{"formula": "PbI2", "sg": "P6_3/mmc", "case": "carriers: holes", "xc": "a calculation of masses (PBEsol's bands fitted to HSE06's, with spin-orbit coupling)", "mean hole mass in HSE06 [mₑ]": 0.93, "hole mass in HSE06, in the lightest direction [mₑ]": 0.73, "hole mass in HSE06, in the heaviest direction [mₑ]": 1.07, "density-of-states mass of the holes in HSE06 [mₑ]": 0.81, "assured density-of-states mass of the holes in HSE06 [mₑ]": 0.81, "complexity factor of the holes in HSE06": 0.80}
{"formula": "Sr2ZnN2", "sg": "I4/mmm", "xc": "HSE06 with spin-orbit coupling where it matters, averaged at 300 K", "mean hole mass in HSE06 [mₑ]": 1.08}
{"formula": "ZnMoN2", "sg": "P6_3mc", "case": "carriers: both", "xc": "HSE06 with spin-orbit coupling where it matters, averaged at 300 K", "mean hole mass in HSE06 [mₑ]": 0.59}
{"formula": "ordered W0.5Mo0.5S2", "sg": "P-6m2", "xc": "HSE06 with spin-orbit coupling where it matters, averaged at 300 K", "mean hole mass in HSE06 [mₑ]": 0.82}
{"formula": "Ca2ZnN2", "sg": "I4/mmm", "xc": "HSE06 with spin-orbit coupling where it matters, averaged at 300 K", "mean hole mass in HSE06 [mₑ]": 1.06}
{"formula": "La2CdSnO6", "sg": "P2_1/c", "case": "carriers: holes", "xc": "HSE06 with spin-orbit coupling where it matters, averaged at 300 K", "mean hole mass in HSE06 [mₑ]": 1.30}